Crystal & System & Functional & Remark & Result \\
\hline
InGaZnO$_{4}$ (amorphous, quench rate = 3 K/ps) & Ga atom (bonded to 4 O at 1.85 to 1.87 Å), defect-free, quenched sample 8 & HSE06 on r²SCAN geometries & such values missed their lab check; a learned potential made the glass & nuclear quadrupole coupling constant C_Q of ⁷¹Ga 10.1 MHz \\
amorphous Ga$_{2}$O$_{3}$ & Ga atom (bonded to 4 O; 3.47 Å from the defect) at interstitial H (charge +1; as a hydroxyl; nearest metals Ga at 2.3 Å, Ga at 2.6 Å, Ga at 2.7 Å, Ga at 2.8 Å and Ga at 2.9 Å) & r²SCAN & such values missed their lab check; a learned potential made the glass; includes a lasting rearrangement of the glass & nuclear quadrupole coupling constant C_Q of ⁷¹Ga -17.3 MHz; asymmetry parameter η of the electric field gradient tensor 0.47 \\
amorphous In-Ga-Zn oxide (In:Ga:Zn = 5:1:3) & Ga atom (with a share of the trapped electrons; neighbours O at 1.85, 1.89 and 1.90 Å; nearest metal In at 2.67 Å; 5.32 Å from the defect) at interstitial H (charge -1; as a hydroxyl; nearest metals Ga at 2.4 Å, In at 2.4 Å, In at 2.7 Å, Ga at 2.9 Å and In at 2.9 Å) & LAK on r²SCAN geometries & such values missed their lab check; a learned potential made the glass; the structure isn't a minimum in HSE06; metals trap two of the electrons, and in HSE06 such forms are almost never as stable as charge +1; includes a lasting rearrangement of the glass & nuclear quadrupole coupling constant C_Q of ⁷¹Ga 22.4 MHz; asymmetry parameter η of the electric field gradient tensor 0.46 \\
amorphous InGaZnO_x (In/Ga/Zn molar ratio 1/2/1) & Ga atom (bonded to 5 O and 1 H; to 5 O without the defect; 1.96 Å from the defect) at an O vacancy holding two H (charge 0; as two H on metals; the missing O was bonded to 1 Ga and 3 Zn; nearest metals Zn at 1.7 Å, Zn at 1.9 Å, Zn at 1.9 Å, Ga at 2.4 Å and In at 3.5 Å) & LAK on r²SCAN geometries & such values missed their lab check; a learned potential made the glass; includes a lasting rearrangement of the glass & nuclear quadrupole coupling constant C_Q of ⁷¹Ga 23.1 MHz \\
amorphous InGaZnO_x (In/Ga/Zn molar ratio 2/3/1) & Ga atom (bonded to 5 O; 3.05 Å from the defect) at interstitial H (charge +1; as a hydroxyl; nearest metals Ga at 2.4 Å, Ga at 2.7 Å, In at 2.7 Å, Zn at 2.8 Å and Ga at 2.9 Å) & HSE06 on r²SCAN geometries & such values missed their lab check; a learned potential made the glass & nuclear quadrupole coupling constant C_Q of ⁷¹Ga 20.0 MHz \\
amorphous InGaZnO_x (In/Ga/Zn molar ratio 1/1/2) & Ga atom (bonded to 4 O at 1.78 to 1.93 Å), defect-free, quenched sample 5 & LAK on r²SCAN geometries & such values missed their lab check; a learned potential made the glass & nuclear quadrupole coupling constant C_Q of ⁷¹Ga -24.1 MHz \\
amorphous InGaZnO_x (In/Ga/Zn molar ratio 1/3/2) & Ga atom (bonded to 4 O; 2.38 Å from the defect) at interstitial H (charge -1; as a hydroxyl; nearest metals Ga at 2.4 Å, Ga at 2.4 Å, In at 2.6 Å, In at 2.6 Å and Ga at 3.0 Å) & LAK on r²SCAN geometries & such values missed their lab check; a learned potential made the glass; it may ionize in a larger cell; metals trap two of the electrons, and in HSE06 such forms are almost never as stable as charge +1 & nuclear quadrupole coupling constant C_Q of ⁷¹Ga -15.6 MHz \\
amorphous ternary oxide containing indium and gallium in a mole ratio of 1 to 5 & Ga atom (bonded to 4 O; 3.86 Å from the defect) at an O vacancy (charge 0; the missing O was bonded to 3 Ga; nearest metals Ga at 1.5 Å, Ga at 1.6 Å, Ga at 2.2 Å, Ga at 3.5 Å and Ga at 3.9 Å) & LAK on r²SCAN geometries & such values missed their lab check; a learned potential made the glass & nuclear quadrupole coupling constant C_Q of ⁷¹Ga -11.1 MHz \\
amorphous ternary oxide containing gallium and zinc in a mole ratio of 5 to 1 & Ga atom (bonded to 4 O; 3.14 Å from the defect) at interstitial H (charge -1; as H on metal; nearest metals Ga at 1.6 Å, Ga at 2.1 Å, Ga at 3.0 Å, Ga at 3.1 Å and Zn at 3.3 Å) & LAK on r²SCAN geometries & such values missed their lab check; a learned potential made the glass; usually not the lowest form at this charge; includes a lasting rearrangement of the glass; the sign means little, as η is near 1 & nuclear quadrupole coupling constant C_Q of ⁷¹Ga -19.0 MHz \\
amorphous InGaZnO_x (In/Ga/Zn molar ratio 1/3/6) & Ga atom (bonded to 4 O at 1.81 to 1.92 Å) (the lower in coupling of 2 such), defect-free, quenched sample 4 & r²SCAN with semicore states & such values missed their lab check; a learned potential made the glass; the sign means little, as η is near 1 & nuclear quadrupole coupling constant C_Q of ⁷¹Ga -26.3 MHz \\
amorphous ternary oxide containing gallium and zinc in a mole ratio of 1 to 2 & Ga atom (bonded to 4 O; 3.86 Å from the defect) at interstitial H (charge +1; as a hydroxyl; nearest metals Ga at 2.4 Å, Zn at 2.5 Å, Zn at 2.5 Å, Zn at 2.6 Å and Zn at 2.8 Å) & HSE06 on r²SCAN geometries & such values missed their lab check; a learned potential made the glass; includes a lasting rearrangement of the glass & nuclear quadrupole coupling constant C_Q of ⁷¹Ga -18.1 MHz \\
amorphous InGaZnO_x (In/Ga/Zn molar ratio 4/2/3) & Ga atom (bonded to 5 O; 2.98 Å from the defect) at an O vacancy holding two H (charge 0; as two H on metals; the missing O was bonded to 3 In; nearest metals In at 2.0 Å, In at 2.2 Å, In at 2.3 Å, Ga at 3.0 Å and Zn at 3.1 Å) & HSE06 on r²SCAN geometries & such values missed their lab check; a learned potential made the glass & nuclear quadrupole coupling constant C_Q of ⁷¹Ga 14.5 MHz \\